First-principles data

A substitutional cadmium impurity at the magnesium site (CdMg) (15-fold site) in CaMg6Zn6 in #191 (1 in 18) was studied in r²SCAN, where its lattice constant a equals 5.383 Å, its lattice constant c equals 9.623 Å, its mean distance from the doped site to its 15 nearest neighbours equals 3.176 Å and its change in volume per atom equals -0.220 %.

Within rVV10, Bi2Sb2STe5 in P-1 is found to have a lattice constant a of 4.366 Å, a lattice constant b of 7.541 Å and a lattice constant c of 10.53 Å.

A substitutional silver impurity at the gold site (AgAu) in K3NaAu2Bi2 in #6 (1 in 8) was studied in r²SCAN, where its lattice constant a equals 6.307 Å, its lattice constant b equals 6.443 Å, its lattice constant c equals 6.828 Å, its mean distance from the doped site to its 2 nearest neighbours equals 2.784 Å and its change in volume per atom equals 0.132 %.

CsNaMgO2 in #15 was studied in HSE, where its lattice constant a equals 6.614 Å, its lattice constant b equals 10.46 Å, its lattice constant c equals 5.587 Å, its density equals 4.179 g/cm³, its mean distance to the nearest neighbour equals 2.277 Å and its β of the conventional cell equals 119.2 °.

A substitutional platinum impurity at the iron site (PtFe) in L12 Fe3Ga in #221 (8.33% Pt) was studied in r²SCAN, where its lattice constant a equals 3.680 Å, its mean distance from the doped site to its 12 nearest neighbours equals 2.642 Å and its change in volume per atom equals 3.265 %.

A substitutional cadmium impurity at the gallium site (CdGa) (4-fold site) in Ba6Ga5N in #167 (1 in 10) was studied in r²SCAN, where its lattice constant a equals 7.966 Å, its lattice constant c equals 42.08 Å, its mean distance from the doped site to its 4 nearest neighbours equals 2.853 Å and its change in volume per atom equals 1.643 %.

Within GGA-PBEsol, a two-dimensional crystal of VSe2 is found to have a lattice constant a of 3.272 Å and a height between the outermost atoms of 3.184 Å.

A substitutional lead impurity at the germanium site (PbGe) in Cu2ZnGeTe4 in #121 (1 in 4) was studied in r²SCAN, where its lattice constant a equals 6.072 Å, its lattice constant c equals 12.05 Å, its mean distance from the doped site to its 4 nearest neighbours equals 2.889 Å and its change in volume per atom equals 2.052 %.

A substitutional tantalum impurity at the aluminum site (TaAl) in Ti4AlN3 in #194 (25% Ta) was studied in r²SCAN, where its lattice constant a equals 2.978 Å, its lattice constant c equals 23.65 Å, its mean distance from the doped site to its 12 nearest neighbours equals 2.991 Å and its change in volume per atom equals 0.926 %.

MnRh3Pt in #11 was studied in GGA-PBEsol (remark: not the ground state), where its lattice constant a equals 5.933 Å, its lattice constant b equals 3.800 Å, its lattice constant c equals 6.014 Å, its density equals 13.69 g/cm³, its mean distance to the nearest neighbour equals 2.599 Å and its β of the conventional cell equals 90.83 °.

A substitutional tantalum impurity at the niobium site (TaNb) in Nb3In in #223 (1 in 24) was studied in r²SCAN, where its lattice constant a equals 5.307 Å, its mean distance from the doped site to its 14 nearest neighbours equals 3.078 Å and its change in volume per atom equals 0.029 %.

Mn2Co4AlSn in #12 was studied in GGA-PBEsol, where its lattice constant a equals 7.052 Å, its lattice constant b equals 4.072 Å, its lattice constant c equals 7.085 Å, its density equals 8.501 g/cm³, its mean distance to the nearest neighbour equals 2.421 Å and its mean distance from Sn to its 8 nearest neighbours equals 2.533 Å.